Calculated properties

When Fe substituting for Ta (Fe_{Ta}) in rock-salt tantalum monocarbide (space group Fm-3m, cubic) is calculated with PBEsol (remark: it may have changed its form; not checked against measurements), the formation energy relative to the unstrained crystal at -2% biaxial strain in the (001) plane is -294 meV.
When S on C's site next to interstitial N in 4H-SiC (space group P63mc) (in its lowest form at each charge) is calculated with HSE06 (remark: it may have changed its form; not checked against measurements), the E_form(ε_biax = -2%) − E_form(ε_biax = 0), (001) plane, q = +1, EF = EV is 1355 meV.
We ran HSE06 on Sr on La's site in rhombohedral LaAlO3 (space group R-3c) (in its lowest form at each charge) (remark: rough, as the host's stress is far from linear; the supercell may bias an open shell's anisotropy; it may have changed its form; not checked against measurements) and found that its E_form(ε_biax = -2%) − E_form(ε_biax = 0), (001) plane, q = +1, EF = EV is 19 meV.
When the Zr–B complex (Zr_{Al}–B_{Al}) in aluminum nitride (AlN) (lowest-energy configuration for each charge state) is calculated with HSE06 (remark: it may have changed its form; not checked against measurements), the E_form(ε_biax = -2%) − E_form(ε_biax = 0), (001) plane, q = -1, EF = EV is 384 meV.